Computed values

Task: estimate the r²SCAN+rVV10 result for a neutral Pd vacancy in Ni4PdTi [F-43m] (24-atom cell, μ_i = μ_i(pure element)).
Answer: E_form 2.62 eV

Q: What does SOGGA give for a neutral Pt vacancy in CdPtLu4 [F-43m] (24-atom cell, μ_i = μ_i(pure element)) (remark: doubtful: it includes the strain energy of another functional's geometry)?
A: The E_form is 3.24 eV.

Q: What does optPBE-vdW give for a neutral Cu vacancy (site 3 of 4) in PdAgCu4Sn2 [Pm] (32-atom cell, from the pure elements) (remark: doubtful: it includes the strain energy of another functional's geometry)?
A: The E_form is 0.04 eV.

Q: What does DFT-r2SCAN give for a neutral Ti vacancy (site 2 of 2) in Ta3Ti3Si4 [C2] (30-atom cell, μ_i = μ_i(pure element))?
A: The E_form is 3.93 eV.

Task: estimate the DFT-PBEsol result for a neutral Ir vacancy (next to 5 Al, 4 Cu, 2 Ir and 1 Mo) in Al4Cu3Ir4Mo [C2] (36-atom cell, μ_i = μ_i(pure element)).
Answer: E_form 2.44 eV

Task: estimate the PET-OMat-S (machine-learned potential) result for a neutral Pd-on-Te antisite (site 2 of 2) in La4IrPdTe2 [P2/m] (32-atom cell, from the pure elements).
Answer: E_form 2.36 eV

Q: What does MACE-MPA-0 (machine-learned potential) give for a neutral Sn vacancy (4-fold site) in Sr2Rh4Sn3Sb [P-4m2] (30-atom cell, from the pure elements)?
A: The E_form is 1.43 eV.

Task: estimate the DFT-r2SCAN result for a neutral Ga antisite on the C site (site 1 of 2) in Ga2Hf8C3N3 [P-3m1] (48-atom cell, μ_i = μ_i(pure element)).
Answer: E_form 4.95 eV

Q: What does DFT-HSE06 give for a neutral Y antisite on the Pt site in BiPt2Y2 [P4/mbm] (30-atom cell, μ_i = μ_i(pure element)) (remark: doubtful: it includes the strain energy of another functional's geometry)?
A: The E_form is 3.04 eV.

Q: What does PET-OMAD-S (machine-learned potential) give for a neutral Au vacancy in In4AuRh5 [P4/mmm] (40-atom cell, μ_i = μ_i(pure element))?
A: The E_form is 1.48 eV.

Task: estimate the DFT (LDA) result for a neutral Hf antisite on the P site in Pd2HfP2 [P-3m1] (30-atom cell, μ_i = μ_i(pure element)) (remark: doubtful: it includes the strain energy of another functional's geometry).
Answer: E_form 1.85 eV

Task: estimate the DFT-HSE06 result for a neutral Pd vacancy in Ti6PdAu [Pm-3] (32-atom cell, from the pure elements) (remark: doubtful: it includes the strain energy of another functional's geometry).
Answer: E_form 4.25 eV

Task: estimate the PET-OMat-S+D3(BJ) (machine-learned potential) result for the neutral Li interstitial in Zn2HgBeTe4 [I-4] (32-atom cell, μ_i = μ_i(pure element)).
Answer: E_form -0.49 eV

Task: estimate the r²SCAN+D3(BJ) result for a neutral Bi vacancy in demicheleite-(I) (bismuth thioiodide) (24-atom cell, μ_i = μ_i(pure element)).
Answer: E_form 3.31 eV

Task: estimate the DFT-HSE06 result for a neutral Al antisite on the Sb site in AlIn3P3Sb [Pm] (32-atom cell, μ_i = μ_i(pure element)) (remark: doubtful: it includes the strain energy of another functional's geometry).
Answer: E_form 1.72 eV

Q: What does DFT-HSE06 give for a neutral Se vacancy in GaAuSe2 [P4_2/m] (32-atom cell, μ_i = μ_i(pure element)) (remark: doubtful: it includes the strain energy of another functional's geometry)?
A: The E_form is 1.78 eV.